Computed values

Cd$_2$Cs$_4$Se$_3$S (space group Cm, monoclinic) was studied in r2SCAN+D3(BJ)-ATM, where its excess enthalpy over a mechanical mixture of Ibam Cs$_2$CdS$_2$ and Ibam Cs$_2$CdSe$_2$ equals 1.517 meV/atom.